DFT results

GGA-PBEsol run on CsGeTaS5 in P-1, No. 2, under 1 GPa (remark: doubtful) finished: effective mass of electrons = 0.37 mₑ
HSE run on LaBaPSe in R3m, No. 160 finished: effective mass of electrons = 0.35 mₑ
r2SCAN+D3(BJ)-ATM run on C22H32Se4 in P-1, on the lattice of C22H32S4 (remark: doubtful) finished: effective mass of electrons = 3.79 mₑ
GGA-PBEsol run on CsHgN3O6 in R3 finished: effective mass of electrons = 0.37 mₑ
HSE06+D3 run on Ne in Fm-3m, No. 225 finished: effective mass of electrons = 0.76 mₑ; vs measured: Ne (solid, Fm-3m): electron mass = 0.5 m_e (from Wannier series of Xe impurity, impurity exciton spectra)
AM05 run on delafossite GaCuO2 in R-3m, No. 166 finished: effective mass of electrons = 0.44 mₑ
HSE run on Zn5MgS6 in C222, No. 21, -3% [001] uniaxial strain, lateral dimensions fixed finished: effective mass of electrons = 0.21 mₑ
GGA-PBEsol run on PbCaLi2Cl6 in R3, No. 146, +3% [0001] uniaxial strain, lateral dimensions fixed finished: effective mass of electrons = 1.12 mₑ